Relaxed structures from a DFT study of Al(CH3)3F adsorbed on Al/Ru-terminated RuAl(110)

They can include metastable forms and reference structures, such as a clean host or a free molecule. Learned potentials proposed many of the starting structures, and made any amorphous part.

A slab (Al33C3FH9Ru32), relaxed in rev-vdW-DF2 with the first 32 atoms held:
78
Lattice="10.3674 0 0 -3.4558 9.7744 0 0 0 25" pbc="T T F"
Ru 0.864 1.222 6
Al 3.456 1.222 6
Ru 6.048 1.222 6
Al 8.639 1.222 6
Al 0 3.665 6
Ru 2.592 3.665 6
Al 5.184 3.665 6
Ru 7.776 3.665 6
Ru -0.864 6.109 6
Al 1.728 6.109 6
Ru 4.32 6.109 6
Al 6.912 6.109 6
Al -1.728 8.553 6
Ru 0.864 8.553 6
Al 3.456 8.553 6
Ru 6.048 8.553 6
Al 0 0 8.116
Ru 2.592 0 8.116
Al 5.184 0 8.116
Ru 7.776 0 8.116
Ru -0.864 2.444 8.116
Al 1.728 2.444 8.116
Ru 4.32 2.444 8.116
Al 6.912 2.444 8.116
Al -1.728 4.887 8.116
Ru 0.864 4.887 8.116
Al 3.456 4.887 8.116
Ru 6.048 4.887 8.116
Ru -2.592 7.331 8.116
Al 0 7.331 8.116
Ru 2.592 7.331 8.116
Al 5.184 7.331 8.116
Ru 0.874 1.223 10.208
Ru 6.032 1.221 10.24
Al 8.638 1.23 10.206
Al 5.167 3.646 10.22
Al -0.003 3.667 10.201
Ru 2.594 3.656 10.208
Ru 7.767 3.674 10.209
Ru -0.875 6.114 10.209
Al 1.72 6.108 10.206
Ru 4.326 6.109 10.2
Al 6.91 6.111 10.204
Ru 6.049 8.547 10.2
Al -1.715 8.574 10.22
Ru 0.859 8.568 10.24
Al 3.45 8.556 10.181
Al 3.457 1.222 10.306
Al 10.329 0.031 12.282
Al 1.745 2.432 12.331
Al 6.94 2.417 12.318
Ru -0.857 2.474 12.292
Ru 0.838 4.871 12.292
Al 3.414 4.912 12.283
Ru 6.05 4.876 12.276
Al 8.622 4.9 12.343
Ru -2.581 7.332 12.276
Al 0.034 7.314 12.318
Ru 2.652 7.326 12.261
Al 5.229 7.299 12.338
Ru 4.344 9.719 12.261
Al 5.16 0.017 12.389
Ru 4.344 2.512 12.452
Ru -0.921 9.73 12.451
H 4.42 3.572 14.14
H -1.899 9.31 14.138
F 1.944 9.617 14.251
C 4.329 2.745 14.914
C -1.15 9.671 14.913
Al 4.108 0.759 15.158
H 1.694 0.611 15.492
H 5.237 2.92 15.514
H 3.455 3.086 15.497
H -1.019 8.758 15.516
C 4.599 0.407 17.037
H 5.616 0.766 17.265
H 1.12 9.103 17.266
H 3.914 0.903 17.744

A slab (Al33C3FH9Ru32), relaxed in rev-vdW-DF2 with the first 32 atoms held:
78
Lattice="10.3674 0 0 -3.4558 9.7744 0 0 0 25" pbc="T T F"
Ru 0.864 1.222 6
Al 3.456 1.222 6
Ru 6.048 1.222 6
Al 8.639 1.222 6
Al 0 3.665 6
Ru 2.592 3.665 6
Al 5.184 3.665 6
Ru 7.776 3.665 6
Ru -0.864 6.109 6
Al 1.728 6.109 6
Ru 4.32 6.109 6
Al 6.912 6.109 6
Al -1.728 8.553 6
Ru 0.864 8.553 6
Al 3.456 8.553 6
Ru 6.048 8.553 6
Al 0 0 8.116
Ru 2.592 0 8.116
Al 5.184 0 8.116
Ru 7.776 0 8.116
Ru -0.864 2.444 8.116
Al 1.728 2.444 8.116
Ru 4.32 2.444 8.116
Al 6.912 2.444 8.116
Al -1.728 4.887 8.116
Ru 0.864 4.887 8.116
Al 3.456 4.887 8.116
Ru 6.048 4.887 8.116
Ru -2.592 7.331 8.116
Al 0 7.331 8.116
Ru 2.592 7.331 8.116
Al 5.184 7.331 8.116
Ru 0.868 1.231 10.201
Al 3.458 1.231 10.207
Ru 6.052 1.212 10.218
Al 8.642 1.23 10.209
Al -0.005 3.667 10.223
Ru 2.577 3.67 10.21
Al 5.18 3.656 10.215
Ru 7.768 3.67 10.217
Ru -0.859 6.104 10.2
Ru 4.33 6.112 10.224
Al 6.913 6.108 10.202
Al 3.442 8.528 10.222
Al -1.735 8.558 10.201
Ru 0.865 8.562 10.201
Ru 6.038 8.552 10.231
Al 1.742 6.118 10.255
Al -0.006 0.018 12.297
Ru 2.575 0.021 12.288
Ru 7.706 0.009 12.274
Ru 4.315 2.407 12.296
Ru 9.5 2.428 12.304
Al 3.522 4.851 12.281
Ru 6.108 4.873 12.305
Ru -2.556 7.299 12.264
Al -0.029 7.374 12.261
Al 6.911 2.439 12.355
Al 1.716 2.47 12.353
Al -1.665 4.872 12.352
Ru 0.904 4.915 12.376
Al 5.178 7.353 12.359
Al 1.707 9.722 12.359
Ru 2.571 7.224 12.535
H 0.708 5.343 14.149
C 1.559 6.184 14.227
F 5.532 7.761 14.209
H 5.567 4.97 14.52
H 0.98 6.948 14.771
Al 3.953 7.009 14.837
H 2.18 5.664 14.98
C 4.741 5.212 15.249
H 4.083 4.327 15.265
H 2.972 9.173 15.867
H 5.256 5.248 16.228
C 3.285 8.193 16.258
H 2.432 7.763 16.806
H 4.09 8.371 16.992

A slab (Al33C3FH9Ru32), relaxed in rev-vdW-DF2 with the first 32 atoms held:
78
Lattice="10.3674 0 0 -3.4558 9.7744 0 0 0 25" pbc="T T F"
Ru 0.864 1.222 6
Al 3.456 1.222 6
Ru 6.048 1.222 6
Al 8.639 1.222 6
Al 0 3.665 6
Ru 2.592 3.665 6
Al 5.184 3.665 6
Ru 7.776 3.665 6
Ru -0.864 6.109 6
Al 1.728 6.109 6
Ru 4.32 6.109 6
Al 6.912 6.109 6
Al -1.728 8.553 6
Ru 0.864 8.553 6
Al 3.456 8.553 6
Ru 6.048 8.553 6
Al 0 0 8.116
Ru 2.592 0 8.116
Al 5.184 0 8.116
Ru 7.776 0 8.116
Ru -0.864 2.444 8.116
Al 1.728 2.444 8.116
Ru 4.32 2.444 8.116
Al 6.912 2.444 8.116
Al -1.728 4.887 8.116
Ru 0.864 4.887 8.116
Al 3.456 4.887 8.116
Ru 6.048 4.887 8.116
Ru -2.592 7.331 8.116
Al 0 7.331 8.116
Ru 2.592 7.331 8.116
Al 5.184 7.331 8.116
Ru 0.86 1.237 10.24
Al 3.451 1.224 10.181
Ru 6.05 1.216 10.2
Al 8.653 1.241 10.221
Ru 2.578 3.663 10.241
Al 5.184 3.673 10.206
Ru 7.787 3.666 10.208
Ru -0.862 6.099 10.208
Al 1.712 6.088 10.219
Ru 4.311 6.117 10.209
Al 6.91 6.109 10.201
Al -1.734 8.552 10.206
Ru 0.872 8.551 10.2
Al 3.456 8.555 10.204
Ru 6.039 8.556 10.209
Al 0.003 3.666 10.305
Ru 7.787 -0.001 12.278
Ru 4.346 2.387 12.26
Al 6.877 2.473 12.284
Al -1.709 4.875 12.331
Al 3.487 4.859 12.319
Ru 6.057 4.916 12.293
Ru 2.596 7.318 12.274
Al 5.167 7.342 12.343
Ru 7.751 7.314 12.291
Al -0.041 7.355 12.283
Al 1.774 9.741 12.338
Al -3.421 9.756 12.318
Ru -0.803 9.769 12.262
Ru 9.449 2.398 12.448
Al 1.706 2.46 12.391
Ru 0.89 4.956 12.453
H 8.482 1.972 14.136
H 0.962 6.016 14.138
F 1.949 2.29 14.253
C 9.226 2.336 14.914
C 0.875 5.19 14.915
Al 0.658 3.204 15.162
H 9.36 1.422 15.515
H 8.608 3.045 15.493
H 1.783 5.37 15.512
H 0.001 5.532 15.499
C 1.151 2.858 17.042
H 1.143 1.78 17.272
H 2.161 3.232 17.275
H 0.455 3.344 17.746

A slab (Al33C3FH9Ru32), relaxed in rev-vdW-DF2 with the first 32 atoms held:
78
Lattice="10.3674 0 0 -3.4558 9.7744 0 0 0 25" pbc="T T F"
Ru 0.864 1.222 6
Al 3.456 1.222 6
Ru 6.048 1.222 6
Al 8.639 1.222 6
Al 0 3.665 6
Ru 2.592 3.665 6
Al 5.184 3.665 6
Ru 7.776 3.665 6
Ru -0.864 6.109 6
Al 1.728 6.109 6
Ru 4.32 6.109 6
Al 6.912 6.109 6
Al -1.728 8.553 6
Ru 0.864 8.553 6
Al 3.456 8.553 6
Ru 6.048 8.553 6
Al 0 0 8.116
Ru 2.592 0 8.116
Al 5.184 0 8.116
Ru 7.776 0 8.116
Ru -0.864 2.444 8.116
Al 1.728 2.444 8.116
Ru 4.32 2.444 8.116
Al 6.912 2.444 8.116
Al -1.728 4.887 8.116
Ru 0.864 4.887 8.116
Al 3.456 4.887 8.116
Ru 6.048 4.887 8.116
Ru -2.592 7.331 8.116
Al 0 7.331 8.116
Ru 2.592 7.331 8.116
Al 5.184 7.331 8.116
Ru 0.859 1.224 10.215
Al 3.451 1.228 10.209
Ru 6.043 1.213 10.203
Al 8.632 1.216 10.195
Al 0.005 3.679 10.218
Ru 2.586 3.671 10.21
Al 5.178 3.652 10.194
Ru 7.779 3.675 10.25
Ru -0.869 6.097 10.229
Al 1.726 6.11 10.218
Ru 4.327 6.102 10.214
Al 6.928 6.125 10.22
Al -1.731 8.544 10.226
Al 3.461 8.547 10.21
Ru 0.868 8.563 10.201
Ru 6.052 8.551 10.213
Ru 2.612 0.022 12.292
Al 5.187 0.002 12.346
Ru 7.773 0.014 12.295
Ru -0.829 2.386 12.261
Ru 4.334 2.445 12.299
Al 6.902 2.43 12.307
Al 1.749 2.45 12.344
Ru 0.878 4.884 12.344
Al 3.431 4.891 12.342
Ru 5.983 4.9 12.255
Al 0.004 7.338 12.274
Ru 2.598 7.351 12.295
Al 5.176 7.352 12.341
Al -3.443 9.753 12.345
Al 8.621 4.863 12.441
Ru 7.767 7.347 12.369
H -1.79 7.301 14.162
F 8.368 4.455 14.265
H 0.572 4.704 14.297
H 1.001 6.393 14.934
H 6.964 6.848 14.999
C -2.342 7.103 15.149
C 0.575 5.413 15.2
Al -1.367 5.442 15.723
H -2.281 8.059 15.687
H 1.287 4.923 15.884
C 8.428 4.485 17.338
H 8.851 3.468 17.374
H 7.332 4.389 17.391
H -1.615 5 18.257

A slab (Al33C3FH9Ru32), relaxed in rev-vdW-DF2 with the first 32 atoms held:
78
Lattice="10.3674 0 0 -3.4558 9.7744 0 0 0 25" pbc="T T F"
Ru 0.864 1.222 6
Al 3.456 1.222 6
Ru 6.048 1.222 6
Al 8.639 1.222 6
Al 0 3.665 6
Ru 2.592 3.665 6
Al 5.184 3.665 6
Ru 7.776 3.665 6
Ru -0.864 6.109 6
Al 1.728 6.109 6
Ru 4.32 6.109 6
Al 6.912 6.109 6
Al -1.728 8.553 6
Ru 0.864 8.553 6
Al 3.456 8.553 6
Ru 6.048 8.553 6
Al 0 0 8.116
Ru 2.592 0 8.116
Al 5.184 0 8.116
Ru 7.776 0 8.116
Ru -0.864 2.444 8.116
Al 1.728 2.444 8.116
Ru 4.32 2.444 8.116
Al 6.912 2.444 8.116
Al -1.728 4.887 8.116
Ru 0.864 4.887 8.116
Al 3.456 4.887 8.116
Ru 6.048 4.887 8.116
Ru -2.592 7.331 8.116
Al 0 7.331 8.116
Ru 2.592 7.331 8.116
Al 5.184 7.331 8.116
Ru 0.868 1.218 10.215
Al 3.467 1.231 10.218
Ru 6.039 1.213 10.229
Al 8.633 1.216 10.226
Al 0.008 3.663 10.209
Ru 2.599 3.662 10.211
Al 5.186 3.664 10.219
Ru 7.785 3.672 10.201
Ru -0.871 6.102 10.203
Al 1.718 6.099 10.194
Ru 4.311 6.113 10.214
Al 6.905 6.111 10.21
Al -1.731 8.543 10.194
Ru 0.872 8.559 10.25
Al 3.466 8.573 10.219
Ru 6.045 8.556 10.213
Ru 2.525 0.012 12.261
Al 10.342 0.004 12.345
Al 6.917 2.449 12.274
Ru -0.85 2.47 12.292
Al 1.728 2.465 12.344
Ru 4.312 2.455 12.345
Al -1.727 4.891 12.346
Ru 0.861 4.9 12.299
Al 3.467 4.865 12.343
Ru 6.066 4.899 12.295
Ru -2.576 7.334 12.294
Al -0.008 7.316 12.307
Ru 2.627 7.274 12.255
Al 5.208 7.33 12.34
Al 1.711 9.749 12.44
Ru 4.338 9.771 12.369
H 7.474 0.743 14.162
H 4.239 2.09 14.295
F 1.414 9.367 14.264
H 5.691 3.06 14.925
H 4.134 8.85 15.006
C 7.474 0.161 15.151
C 4.904 2.338 15.196
Al 5.581 0.517 15.724
H 8.354 0.543 15.688
H 4.208 2.855 15.876
C 1.416 9.43 17.339
H 1.698 8.366 17.391
H 0.316 9.483 17.375
H 5.247 0.135 18.258

A slab (Al33C3FH9Ru32), relaxed in rev-vdW-DF2 with the first 32 atoms held:
78
Lattice="10.3674 0 0 -3.4558 9.7744 0 0 0 25" pbc="T T F"
Ru 0.864 1.222 6
Al 3.456 1.222 6
Ru 6.048 1.222 6
Al 8.639 1.222 6
Al 0 3.665 6
Ru 2.592 3.665 6
Al 5.184 3.665 6
Ru 7.776 3.665 6
Ru -0.864 6.109 6
Al 1.728 6.109 6
Ru 4.32 6.109 6
Al 6.912 6.109 6
Al -1.728 8.553 6
Ru 0.864 8.553 6
Al 3.456 8.553 6
Ru 6.048 8.553 6
Al 0 0 8.116
Ru 2.592 0 8.116
Al 5.184 0 8.116
Ru 7.776 0 8.116
Ru -0.864 2.444 8.116
Al 1.728 2.444 8.116
Ru 4.32 2.444 8.116
Al 6.912 2.444 8.116
Al -1.728 4.887 8.116
Ru 0.864 4.887 8.116
Al 3.456 4.887 8.116
Ru 6.048 4.887 8.116
Ru -2.592 7.331 8.116
Al 0 7.331 8.116
Ru 2.592 7.331 8.116
Al 5.184 7.331 8.116
Al 3.466 1.215 10.179
Ru 6.059 1.208 10.203
Al 8.645 1.226 10.23
Ru 0.875 1.251 10.245
Ru 2.568 3.646 10.245
Al -0.003 3.667 10.234
Al 5.181 3.668 10.201
Ru 7.783 3.674 10.21
Ru -0.87 6.099 10.211
Al 1.726 6.103 10.23
Ru 4.311 6.119 10.208
Al 6.901 6.116 10.191
Ru 0.88 8.547 10.204
Al -1.732 8.555 10.201
Al 3.458 8.551 10.245
Ru 6.035 8.557 10.208
Ru 2.651 0.021 12.263
Ru 4.318 2.381 12.263
Al 6.848 2.493 12.283
Al 3.518 4.828 12.285
Al -1.697 4.866 12.343
Ru 6.069 4.932 12.281
Ru 7.741 7.296 12.282
Al -0.068 7.373 12.283
Al -3.379 9.736 12.286
Ru 7.836 0.069 12.371
Ru 2.547 7.252 12.371
Al 5.127 7.371 12.36
Al 1.809 9.718 12.356
Al 1.724 2.446 12.512
Ru 9.429 2.395 12.459
Ru 0.886 4.973 12.458
H 8.044 0.317 14.218
C 8.731 1.278 14.232
C 1.71 6.002 14.231
H 2.39 6.969 14.218
Al 0.139 3.566 14.426
F 1.631 2.51 14.506
H 9.562 0.899 14.849
H 2.344 5.343 14.848
H 8.117 1.938 14.864
H 0.885 6.362 14.863
C -0.461 3.997 16.238
H -1.344 4.655 16.226
H -0.731 3.088 16.799
H 0.33 4.507 16.81
